Simulation summary

adsorbed NH$_{2}$ on clean GaP(110), molecular adsorption, coverage 0.80 nm⁻²; r2SCAN+rVV10; length of the shortest adsorbate-to-surface N-Ga bond: 1.84 angstrom; largest change in N-H bond length on adsorption: -0.016 angstrom
SiH2(NHtBu)2 adsorbed on bare GaAs(110), molecular adsorption, coverage 0.55 nm⁻²; r2SCAN+rVV10; length of the shortest adsorbate-to-surface N-Ga bond: 2.20 angstrom; largest change in Si-N bond length on adsorption: 0.100 angstrom; largest change in C-N bond length on adsorption: 0.069 angstrom; largest change in N-H bond length on adsorption: 0.016 angstrom